{"formula": "RbKAgP", "sg": "P21/m", "case": "neutral K-on-Rb antisite, 32-atom cell", "xc": "DFT-HSE06", "calculated width of the largest electronic gap close to EF [eV]": 1.805, "calculated electronic gap between occupied and empty levels [eV]": 1.805}